Simulation summary

HSE06 predicts that C14H10O5 (P-1) has a calculated minimum direct energy gap of 4.02 eV and a calculated fundamental gap including spin–orbit effects of 3.97 eV.
HSE06 predicts that C8H10O4 (P-1) has a calculated minimum direct energy gap of 5.38 eV and a calculated fundamental gap including spin–orbit effects of 5.37 eV.
HSE06 predicts that Li4 O5 Ru1 (C2/c) has a calculated minimum direct energy gap of 2.71 eV.
r²SCAN predicts that AuAsF6 (Ia-3) has a calculated minimum direct energy gap of 1.08 eV and a calculated fundamental gap including spin–orbit effects of 0.60 eV.
GW (G0W0@r2SCAN) gives P2 S6 Sn2 (R-3) a calculated minimum direct energy gap of 2.66 eV, a quasiparticle weight at the valence band maximum of 0.76, a CBM quasiparticle weight Z of 0.78, a calculated fundamental gap including spin–orbit effects of 2.37 eV and a calculated E_g^dir (with SOC) of 2.63 eV.
r2SCAN+rVV10 gives K2AgInCl6 (P21/c) a calculated minimum direct energy gap of 2.19 eV.
HSE06 predicts that Ag1 Cu1 Fe2 O4 (P-6m2) has a calculated minimum direct energy gap of 1.99 eV.
HSE06 predicts that Br6 Cr1 Rh1 (C2) has a calculated minimum direct energy gap of 2.78 eV.
HSE06 gives Ag1 K2 Se4 V1 (Fddd) a calculated minimum direct energy gap of 2.00 eV and a calculated fundamental gap including spin–orbit effects of 1.91 eV.
HSE06 predicts that Sr3B2S6 (C2/c) has a calculated minimum direct energy gap of 3.34 eV and a calculated fundamental gap including spin–orbit effects of 3.28 eV.
HSE06 predicts that Cl1 I1 Se1 (P1) has a calculated minimum direct energy gap of 1.87 eV, a calculated fundamental gap including spin–orbit effects of 1.78 eV and a calculated E_g^dir (with SOC) of 1.87 eV.
HSE06 gives Ni1 O3 Rb3 (Cmcm) a calculated minimum direct energy gap of 2.84 eV.
HSE06 predicts that Sr2AgCl6 (P21/c) has a calculated minimum direct energy gap of 1.64 eV.
HSE06 predicts that InNb(PO4)2 (C2/m) has a calculated minimum direct energy gap of 2.77 eV and a calculated fundamental gap including spin–orbit effects of 2.72 eV.
HSE06 predicts that K1 Pu4 S8 (C2/m) has a calculated minimum direct energy gap of 0.23 eV.
HSE06 gives As1 Cu4 K1 S4 (P21) a calculated minimum direct energy gap of 2.29 eV and a calculated fundamental gap including spin–orbit effects of 2.22 eV.
HSE06 predicts that C20H8Cl2N4O4 (P21/c) has a calculated minimum direct energy gap of 3.21 eV and a calculated fundamental gap including spin–orbit effects of 3.18 eV.
r2SCAN+rVV10 gives C18H14N2O2 (P-1) a calculated minimum direct energy gap of 2.77 eV.
HSE06 gives Se6 Si2 Sn1 (C2/c) a calculated minimum direct energy gap of 2.15 eV, a calculated fundamental gap including spin–orbit effects of 2.03 eV and a calculated E_g^dir (with SOC) of 2.06 eV.
HSE06 predicts that C11H6O4 (P-1) has a calculated minimum direct energy gap of 3.87 eV and a calculated fundamental gap including spin–orbit effects of 3.84 eV.
HSE06 predicts that Mo1 Nb1 S10 Ta3 (R3m) has a calculated minimum direct energy gap of 0.19 eV.
HSE06 predicts that C10H12O3 (P-1) has a calculated minimum direct energy gap of 4.73 eV and a calculated fundamental gap including spin–orbit effects of 4.61 eV.
HSE06 predicts that BaPdCl5 (Immm) has a calculated minimum direct energy gap of 1.12 eV.
HSE06 predicts that As1 O3 Rb3 (P213) has a calculated minimum direct energy gap of 4.52 eV and a calculated fundamental gap including spin–orbit effects of 4.52 eV.